Simulation summary

Crystal; Functional; Remark; (1+/0) donor level above the valence band [eV]; Position of the +1/0 defect transition level relative to E_vac [eV]
C on B's site beside C on N's site in free-standing monolayer h-BN; HSE; such values missed their lab check; -0.03; -6.60